First-principles data

Task: estimate the r²SCAN on r²SCAN+rVV10 geometries result for substitutional Sc_Zr defect at the (010) 180° domain wall of Pca2_1 ZrO₂ (no sign change of the tetragonal X2⁻ mode, polar layers in register, net charge -1, defect at fractional position (0, 0, 0) of the nonpolar parent, wall area 54 Å² per defect) (remark: not checked against measurements; the wall slides freely from some places; uncorrected for its images' field, which can attract the wall).
Answer: defect binding energy at the domain wall, where positive values favor binding 0.000 eV

Task: estimate the r²SCAN+rVV10 result for the reaction O-[C3H9Si]* + RuCp2 → O-Ru(C5H5)* + [C3H9Si]C5H5 (RuCp2 = bis(cyclopentadienyl)ruthenium) at a full inhibitor layer of (dimethylamino)trimethylsilane (bound by SiMe3(NMe2) + H* → SiC3H9* + C2H7N; 0.7 per nm²) on amorphous SiO₂ with a methylated surface, used as a model of SiOCH, having 2.8 Si-CH₃ and 1.4 OH per square nanometer (A = 1.45 nm² per cell) (remark: not checked against measurements; a higher saddle may lie on the way; from a constrained structure, not a true saddle; one patch of a glass that a learned potential made; the slab may have a lower form).
Answer: transition-state energy relative to the separated reactants 2.94 eV and Ea from the adsorbed state 3.56 eV

Task: estimate the HSE06 on r²SCAN geometries result for β-phase Ga₂O₃ (C2/m) at a doping level of 3.2×10²¹ cm⁻³ (Ge substituting for 8.33% of the Ga atoms) (neutral dopants periodically arranged on Cs sites with 4-fold oxygen coordination, undoped lattice constants from r2SCAN, SOC omitted) (remark: this method missed its lab check; another form is close in energy, and other methods may prefer it).
Answer: calculated doping-induced band gap change between the host-like band edges -0.547 eV

Task: estimate the DFT-LDA result for R-type (parallel) bilayer InSe with the stacking sequence AbbA BccB (-4% in-plane biaxial strain, sites labeled bottom to top, uppercase for anions and lowercase for cations) (remark: not checked against measurements).
Answer: VBM energy with the top-side vacuum level set to zero -6.026 eV and energy of the conduction band bottom with the top-side vacuum level set to zero -4.313 eV

Task: estimate the scalar-relativistic PBE0 result for a neutral V atom interacting with a neutral Pb atom in vacuum (lowest electronic state found, relative to the separated-atom limit) (remark: not checked against measurements; lacks spin-orbit coupling, which matters here).
Answer: interaction energy at a separation of 1 Å 189.8 eV, interaction energy at a separation of 1.1 Å 126.9 eV, interaction energy at a separation of 1.2 Å 85.53 eV, interaction energy at a separation of 1.3 Å 57.04 eV, interaction energy at a separation of 1.4 Å 37.81 eV and interaction energy at a separation of 1.5 Å 25.01 eV

Q: What does B3LYP-D4/C-PCM give for the intermediate in the aqueous cleavage of the Hf-N bond of Hf(OH)3-NHHf(OH)3 (a cluster model of the oxidised surface of a nitride of Hf) by HF2⁻ (3 further explicit waters, etchant at 1 mol/L, a path on which the metal first binds the new group; at this point: with the bond whole and a new group other than water on the metal)?
A: The length of the Hf–N bond to the leaving group is 2.268 Å, the Hf-F bond length (entering group) is 2.031 Å and the ∠(new bond, bond to LG) is 168 degrees.

Q: What does ωB97X-D3(BJ) give for the transition state of the gas-phase protolysis RhF6 + HI → RhF5I + HF (quartet path, step 2 of 2)?
A: The r_Rh–F (bond cleaved in the reaction) is 2.51 Å, the Mayer bond order (MBO) of the Rh–F bond cleaved during the reaction is 0.23, the r_H–I (bond cleaved in the reaction) is 4.08 Å, the Mayer bond order (MBO) of the H–I bond cleaved during the reaction is 0.00, the distance between the Rh and I atoms that become bonded in the reaction is 3.40 Å and the Rh-I MBO (bond formed on reaction) is 0.22.

Task: estimate the DFT (PBEsol) result for the asymmetric 44.4° grain boundary (1 -11 5)/(-1 -1 1) (Σ21) in bcc Mo (remark: not checked against measurements).
Answer: grain boundary energy per unit area 2.12 J/m^2